r2SCAN+D3(BJ) gives an isolated sheet of Ga$_6$Te$_3$SeS$_2$ (space group Cm, #8) (2-layer) an average nearest-neighbor distance ⟨d$_{NN}$⟩ of 2.450 Å, a thickness excluding van der Waals radii of 12.83 Å and an average interlayer distance d of 7.464 Å.